| Crystal | Case | Method | Remark | Minimum Cl-Mo distance between adsorbate Cl and surface Mo [Å] | Largest change in Si-Cl bond length on adsorption [Å] | Largest change in Si-C bond length on adsorption [Å] |
|---|---|---|---|---|---|---|
| SiMe3Cl adsorbed on Mo(110), with half a layer of O in threefold hollows (2×1) | molecular adsorption, coverage 0.89 nm⁻² | r2SCAN+rVV10 | at best metastable, as a reacted form is lower in r2SCAN+rVV10 | 2.81 | 0.068 | -0.011 |